compound & theory & lowest Γ-point phonon frequency excluding acoustic modes (imaginary reported as negative) [cm^-1] \\
\hline
murdochite-type Mg$_6$MnO$_8$ & DFT (PBEsol) & 213.9 \\